Calculated properties

rSCAN run on SnGe2STe2 in P3m1 finished: calculated E_gap = 0.65 eV
PBEsol+SOC run on NaIrF6 in R-3, +3% uniaxial strain along [1-100] finished: largest single-site spin moment (m_max) = 0.738 Bohr magnetons, maximum absolute m_orb over all atomic sites = 0.289 Bohr magnetons